Simulation summary

At the r2SCAN+rVV10 level, a freestanding (100)-oriented monoclinic HfO2 (P21/c) thin film with a thickness of 7 cation layers (nothing adsorbed on either face) (remark: not checked against measurements) shows a surface stress σ_s parallel to the 5.18 Å side of the cell (+ tensile, − compressive) of 1.94 N/m, a surface stress component perpendicular to the 5.18 Å axis (positive in tension) of 1.85 N/m and an unsigned shear surface stress along the cell's 5.18 Å side of 2.76 N/m.
According to DD-RSH-CAM, Cd on Zn's site in wurtzite ZnO in P63mc (remark: a charge may not be stable; a further charge may be stable) has a maximum stable charge state, q_max of 2 e and a lower limit of the stable charge states of 0.00 e.
According to r2SCAN+rVV10, atomic H adsorbed on the clean GaP(110) surface (surface coverage 0.80 /nm²) (remark: the gap nearly closes, so it's sensitive to the cell and method) has a deformation energy of the substrate of 0.49 eV, a ΔE_int of the deformed adsorbate and slab of -2.23 eV, a non-local van der Waals contribution to the adsorption energy of -0.04 eV, an adsorption ΔZPE of 0.22 eV and a highest-frequency harmonic mode of the adsorbate of 2377 cm-1.
According to GGA-PBEsol, MgZn2-type CdCu2 (at the r2SCAN equilibrium geometry) has a ⟨v_F⟩ of 9.04 ×10⁵ m/s.
According to B2GP-PLYP-D3(BJ)//ωB97X-D3(BJ), gaseous Al(vinyl)Cl2 (name: dichloro(vinyl)aluminium) (remark: not checked against measurements) has a vertical ionization energy of 10.76 eV, an AIE of 9.83 eV, an EA_ad of 0.83 eV and a vertical photodetachment energy of the anion of 1.94 eV.
According to PBEsol ΔSCF on HSE06 geometries, a Si atom (bonded to 3 Si at 2.33 to 2.38 Å and 1 Ge at 2.43 Å; 3.0 Å into the Si0.75Ge0.25 from the Si0.75Ge0.25/SiO2 interface at the channel's upper face) in a stack of HfO2/SiO2 on strained Si0.75Ge0.25(001) lattice-matched in plane to Si (remark: atoms' shifts narrowly missed their lab check; one small model of the interface; the alloy is an ordered stand-in; the frozen core made Si's shifts 12% too large in test molecules) has a core-level shift (CLS) of Si 2p from its mean binding energy at interior sites of the Si0.75Ge0.25 of 0.19 eV, a Si 2p BE shift due to initial-state effects, relative to the average BE inside the Si0.75Ge0.25 of 0.16 eV and a final-state contribution to the Si 2p core-level shift relative to the mean line inside the Si0.75Ge0.25 of 0.03 eV.
According to binary-encounter-Bethe (BEB) theory on Hartree-Fock orbitals with an ωB97M-V threshold, gaseous Ti(NCO)4 (name: tetrakis(isocyanato)titanium) (remark: not checked against measurements; Hartree-Fock's electronic state may differ from DFT's) has a total electron impact ionisation cross-section at 100 eV of 18.2 Å², a total electron impact ionisation cross-section at 200 eV of 15.8 Å², a total electron impact ionisation cross-section at 500 eV of 9.93 Å² and a total electron impact ionisation cross-section at 1000 eV of 6.20 Å².
According to RPBE//r2SCAN+rVV10, the etch step (*N)3SiF + COF2(g) → (*N)2SiF2 + *N(COF) (COF2 breaking the Si-N back bond) on a-Si3N4 slab carrying 4.3 F and 4.3 NH per nm² of surface (fourfold-coordinated Si, initially 1.58 Å from F and 1.73/1.77/1.80 Å from its N neighbors, 1.77 Å bond dissociates, 1.16 nm² simulation cell) (remark: r2SCAN+rVV10 missed its lab check on barriers; its edge-sharing tetrahedra may be unusually reactive; one patch of a glass that a learned potential made; one site of one small amorphous model; the surface is metastable, as it has a lower form) has an activation barrier relative to the adsorbed reactants of 1.12 eV, a transition-state energy relative to the separated reactants of 1.53 eV, a reverse activation energy of 1.84 eV and an overall energy barrier (largest rise from any state to a later one) of 1.53 eV.
At the r²SCAN level, an O atom (neighbours Ga at 1.78 Å (which has 4 O), In at 2.06 Å (5 O); 2.62 Å from the defect) at interstitial H (charge -1; as H on metal; nearest metals In at 1.8 Å, In at 1.9 Å, Ga at 2.7 Å, Ga at 3.2 Å and In at 3.4 Å) in amorphous multicomponent oxide with In, Ga and Zn cations in a mole ratio of 2:2:1 (remark: such values missed their lab check; a learned potential made the glass; usually not the lowest form at this charge) shows a ¹⁷O C_Q of 4.59 MHz and an asymmetry parameter η of the electric field gradient tensor of 0.60.
At the r2SCAN + SOC + Boltzmann transport with a constant mean free path level, BaAl2Si2 in Cmcm (r2SCAN structure, axes a < c < b) (remark: the same calculation in r2SCAN missed its lab check) shows an effective carrier density derived from the magnitude of the averaged Hall coefficient at 295 K of 0.513 ×10²² cm⁻³ and a Hall mobility μ_H at 295 K per nanometer of mean free path of 2.15 cm²/Vs.
At the rev-vdW-DF2 level, Hdmap adsorbed on Ni/Si-terminated NiSi(111) (Hdmap: 1-dimethylamino-2-propanol) (remark: this method missed its lab check) shows a surface binding energy of the adsorbate, E_b (negative if bound) of -1.32 eV and an energy of formation from CH4(g), H2O(g), NH3(g) and H2(g) of 3.19 eV.
According to ωB97M-V/SMD//B3LYP-D4 with 12 explicit outer waters, [Cd(C2H7NO)(H2O)4]2+ in water (octahedral, singlet, ligand bound by 1 alcohol OH and 1 amine N, protonated at coordinated alcohol O; ligand, in any protonation state: ethanolamine) has a summed IAO partial charge of the outer waters of 0.38 e.
At the rev-vdW-DF2//r2SCAN+rVV10 level, the reaction HfCp(NMe2)3 → Hf(NMe2)3* + C5H5* (HfCp(NMe2)3 = (cyclopentadienyl)tris(dimethylamido)hafnium) on clean Co(0001) surface (surface cell area 0.84 nm²) (remark: not checked against measurements) shows an annealed-surface reaction energy, separated reactants to adsorbed products of -2.47 eV.
According to r2SCAN on r2SCAN+rVV10 geometries, a Ga atom (in C2H6Ga; bonded to 2 C, and to Si of the surface) of reacted GaMe3 (split into C2H6Ga (on Si) and CH3 (on Si)) on H-covered Si(100)-p(2×1) with all dimers doubly occupied (one H per dimer Si) (at a coverage of 0.85/nm²) (remark: other products may be lower) has a Q_Bader of Ga (ground state) of 0.96 e, a final-state partial charge on Ga from Bader analysis, including the charge of the core hole of 0.91 e and a core-hole-induced increase in the adsorbate's Bader electron count (overestimates CT) of 0.68.
At the r2SCAN with semicore states level, an amorphous multicomponent oxide with In, Ga and Zn cations in a mole ratio of 5:1:3 (defect-free) (remark: such values missed their lab check, which had only other elements; a learned potential made the glass) shows a per-sample mean magnitude of the ¹¹⁵In nuclear quadrupole coupling constant C_Q, averaged across 4 quenched samples of 211 MHz, a mean ¹¹⁵In NQCC magnitude (C_Q, lowest of 4 quenched configurations) of 195 MHz, a maximum over 4 quenched structures of the average absolute quadrupolar coupling C_Q for ¹¹⁵In of 220 MHz and a scatter (1σ) of the mean size of the quadrupole coupling C_Q of ¹¹⁵In (over 4 quenched samples) of 11 MHz.
According to ωB97M-V/SMD//B3LYP-D4, B-O bond cleavage in B(OH)F-OSi(OH)3 (a borosilicate glass cluster model) by HF with H3O⁺ in aqueous solution (associative mechanism, 3 additional explicit waters, preformed etchant complex at 1 mol/L) (remark: this method missed its lab check; rough, as its top isn't a saddle) has an in vacuo electronic energy contribution to the free energy of activation at 25 °C of 49.2 kJ/mol, an implicit solvation contribution to the free energy barrier at 25 °C of -3.4 kJ/mol, a ZPE part of the Gibbs barrier (25 °C) of -2.1 kJ/mol, a thermal enthalpy contribution to the Gibbs free energy of activation at 25 °C of -1.1 kJ/mol and an entropic contribution (−TΔS‡) to the Gibbs free energy of activation at 25 °C of 2.3 kJ/mol.
At the HISS level, F on O's site in amorphous Ga-Zn oxide (Ga:Zn = 1:5) (at an O site originally bonded to Ga at 1.82 Å, Ga at 1.84 Å, Zn at 1.98 Å) (remark: a learned potential made the glass; not checked against measurements; one site in one model) shows an O vacancy filling energy relative to ½F2 (q = 0 empty, q = +1 filled, E_F at the CBM, negative if exothermic) of -4.22 eV and an O vacancy filling energy relative to ½F2 (q = +2 empty, q = +1 filled, E_F at the CBM, negative if exothermic) of -5.03 eV.
At the PBE0-D3(BJ)/SMD//B3LYP-D4 level, Si–O bond cleavage in Si(OH)3-OSiH3 (a cluster model of SiO2) by OH⁻ in aqueous solution (4 added explicit waters, c(etchant) = 1 mol/L, along the associative path) (remark: this method missed its lab check; the change with temperature is unreliable) shows a log10 of the Eyring rate constant per bond (s⁻¹) at 80 °C and 1 M etchant of 2.3.
At the r²SCAN level, an O atom (bonded to 1 In and 2 Ga; 3.42 Å from the defect) at interstitial H (charge -1; as a hydroxyl; nearest metals Zn at 2.6 Å, In at 2.7 Å, In at 2.7 Å, Ga at 3.0 Å and Ga at 3.3 Å) in low-density a-InGaZnO4 model with ρ = 5.24 g·cm⁻³ (remark: not checked against measurements; a learned potential made the glass; metals trap two of the electrons, and in HSE06 such forms are almost never as stable as charge +1; includes a lasting rearrangement of the glass; without the cell's charged background, about 0.2 eV higher per unit of positive charge; with the core hole its sign may differ) shows an initial-state contribution to the O 1s binding energy shift from the average over O atoms in the defect-free film of -0.19 eV and an initial-state contribution to the O 1s binding energy shift, referenced to the same atom with no defect present of -0.21 eV.
According to r2SCAN+rVV10, a freestanding (001)-oriented brookite (Pbca) TiO2 film 6 cation layers thick (H2O adsorbed on both surfaces at 7 per 50 Å² each, indexed to lattice parameters 9.2, 5.4 and 5.1 Å) (remark: not checked against measurements) has a d_1,2 (cation layers numbered from the surface, mean of both surfaces) of 2.554 Å, a d_2,3 (cation layers numbered from the surface, mean of both surfaces) of 2.565 Å and a d_3,4 (cation layers numbered from the surface, mean of both surfaces) of 2.557 Å.
At the r2SCAN-D4/SMD//B3LYP-D4 level, the aqueous cleavage of the P-O bond of [PH(O)2-OPH(O)2]²⁻ by water (3 further explicit waters, in pure water, associative path) (remark: this method missed its lab check; the change with temperature is unreliable; continuum solvation is poor at so high a charge) shows a log10 of the Eyring rate constant per bond (s⁻¹) in pure water at 80 °C of -5.5 and a log10 of the Eyring rate constant per bond (s⁻¹) in pure water at 160 °C of -3.5.
According to B3LYP-D4/C-PCM, aqueous SiH2-SiH2 in the ring SiH2(SiH2)5 (before reaction begins at the bond denoted by the dash) has a Si–Si(leaving group) distance of 2.348 Å.
At the rev-vdW-DF2 level, Ti2C in Fd-3m shows a nearest-neighbour C-C distance of 3.037 Å, a shortest C-Ti interatomic distance of 2.100 Å and a nearest-neighbour Ti-Ti distance of 2.900 Å.
At the r²SCAN level, a boron interstitial defect in ZrSiO4 (zirconium silicate) in I4_1/amd (ground-state configuration along the migration path) (remark: not checked against measurements) shows a relaxation volume (charge state +3, electron reservoir at the VBM) of 5.3 Å3 and a relaxation volume for q = +3, E_F at the CBM of 18.5 Å3.
According to r²SCAN, Re on Ge's site in diamond-cubic Ge in Fd-3m (at the measured lattice, charge -1) has an average partial charge from Bader analysis of 4 germanium atoms 2.4 Å away from the defect center of 0.03 e and an average partial charge from Bader analysis of 12 germanium atoms 4.0 Å away from the defect center of -0.01 e.
At the PBEsol ΔSCF on r2SCAN+rVV10 geometries level, an N atom (bonded to 2 C and Zr, and to Al of the surface; one of 3 alike) of intact adsorbed Zr(NEtMe)4 on clean (0001)-oriented α-Al2O3 surface (at a coverage of 0.73/nm²) (remark: its lab check passed, but had no case like this) shows a N 1s core ionization energy (relative to the vacuum level of the surface with no adsorbate, calibrated using one experimental peak) of 403.63 eV.
At the GGA-PBEsol level, interstitial H in the Σ5 (310)[001] symmetric tilt GB of CaF2-structured NiSi2 (one impurity atom per 0.92 nm²) (remark: not checked against measurements; the fracture surfaces are metastable; the cut leaves faces that lie above the crystal's plain ones) shows an effect of solute on work of separation, per solute atom, Rice-Wang (positive = cohesion-enhancing, negative = embrittling), ground-state solute site on either fracture surface of -0.73 eV.
According to rev-vdW-DF2, CH2CCH2 adsorbed on Cu(111) has an adsorption zero-point energy difference, adsorbed minus free state of 0.03 eV, a net atoms-in-molecules (AIM) charge of the adsorbate of -0.48 e, an adsorption-induced work function change at a coverage of one adsorbate per 0.9 nm² of -0.32 eV and a harmonic ν_max of the adsorbate of 3044 cm-1.
At the r2SCAN+rVV10 level, interstitial C inside the layer in free-standing monolayer 2H-WS2 (remark: a further charge may be stable) shows a charge state with the lowest formation energy at midgap E_F of 0.00 e.
At the r2SCAN-D4//ωB97X-D3(BJ) level, the gas-phase dissociative ionization e⁻ + AlMe3(NCMe) → AlMe2(NCMe) + CH3⁺ + 2 e⁻ (NCMe: acetonitrile) (remark: not checked against measurements) shows a 0 K thermochemical threshold energy of 12.94 eV.
At the DD-r2SCAN level, a zinc dopant on a silicon site in α-quartz silica (total magnetic moment 0 μB for q = 0 and 1 μB for q = -1) (remark: a lower electronic state was found; one vibration describes it poorly; such barriers missed their lab check, and real ones can be far lower) shows a Marcus barrier height for electron trapping at the defect with charge 0 of 0.25 eV, a classical hole trapping barrier from configuration-coordinate potential energy curves, defect charge -1 before capture of 0.00 eV and a ΔE_b for h⁺ capture (Marcus), initial charge state -1 of 0.06 eV.
According to BEEF-vdW on rev-vdW-DF2 geometries, an ordered monolayer of the thiol C2H6S (R-SH → RS* + ½ H2, R = ethyl) on bare Ag(111) surface (3.97 molecules per square nanometre, with 2 in the computational cell) (remark: not checked against measurements) has a work function of the surface without the monolayer of 4.67 eV.